Brittle cleavage along a (0001) sheet of Zr solutes occupying Co lattice sites in cobalt metal in P63/mmc (4.78 Zr per nm² or 1 per 4 primitive cells of the plane, neutral cell, cut between atomic planes 1.98 Å apart) was studied in DFT-PBEsol, where its rigid separation energy (at a rigid opening of 2.2 Å) equals 4.404 J/m² and its rigid separation energy (rigidly separated, far apart) equals 4.793 J/m².
Brittle cleavage along a (111) sheet of S solutes occupying Si lattice sites in elemental silicon in Fd-3m (1.95 S per nm² or 1 per 4 primitive cells of the plane, neutral cell, cut between atomic planes 2.36 Å apart) was studied in DFT-r2SCAN, where its rigid separation energy (at a rigid opening of 0.25 Å) equals 0.274 J/m², its rigid separation energy (at a rigid opening of 0.45 Å) equals 0.693 J/m², its rigid separation energy (at a rigid opening of 0.54 Å) equals 0.897 J/m², its rigid separation energy (at a rigid opening of 0.65 Å) equals 1.146 J/m², its rigid separation energy (at a rigid opening of 0.9 Å) equals 1.677 J/m² and its rigid separation energy (at a rigid opening of 1.4 Å) equals 2.463 J/m².
Brittle cleavage along a (111) sheet of Be solutes occupying Al lattice sites in aluminium in Fm-3m (3.63 Be per nm² or 1 per 4 primitive cells of the plane, neutral cell, cut between atomic planes 2.30 Å apart) was studied in DFT-r2SCAN, where its rigid separation energy (at a rigid opening of 0.25 Å) equals 0.176 J/m², its rigid separation energy (at a rigid opening of 0.45 Å) equals 0.451 J/m², its rigid separation energy (at a rigid opening of 0.51 Å) equals 0.540 J/m², its rigid separation energy (at a rigid opening of 0.65 Å) equals 0.746 J/m², its rigid separation energy (at a rigid opening of 0.9 Å) equals 1.074 J/m² and its rigid separation energy (at a rigid opening of 1.4 Å) equals 1.519 J/m².
Within DFT-r2SCAN, cleavage along the (100) plane of copper in Fm-3m (cut between atomic planes 1.79 Å apart) is found to have a rigid separation energy (at a rigid opening of 1.4 Å) of 2.515 J/m², a rigid separation energy (at a rigid opening of 1.9 Å) of 2.998 J/m², a rigid separation energy (at a rigid opening of 2.6 Å) of 3.326 J/m², a rigid separation energy (at a rigid opening of 3.6 Å) of 3.480 J/m² and a rigid separation energy (rigidly separated, far apart) of 3.525 J/m².
Within DFT-r2SCAN, cleavage on the (01-12) plane of AlN in P63mc (wurtzite structure, a corrugated cut whose sides interlock by 0.61 Å, with N outermost on both sides) (remark: may depend on the slab's thickness; this cut was chosen for its relaxed work, and a flat one may break fewer bonds) is found to have a rigid separation energy (rigidly separated, far apart) of 9.090 J/m².